DFT results

hexagonal La2O3 [P-3m1], Co on La's site, charge +2, spin 3, about Cs symmetry, nucleus: Co with 4 O at 1.79 to 1.84 Å, part of the defect and with the most spin by DD-PBE0 on HSE06 geometries (remark: not checked against measurements; a lower, rearranged state exists) => ⁵⁹Co nuclear quadrupole coupling constant 67.3 MHz